Calculated properties

## Cl-doped Σ9 (114)[1-10] symmetric tilt grain boundary in fcc Cu, segregant areal density 0.92 nm^-2
GGA-PBEsol results
remark: the same calculation in r2SCAN missed its lab check; a lower structure may exist
minimum segregation energy over all sites, relative to the most stable bulk Cu site (negative if bound): -0.48 eV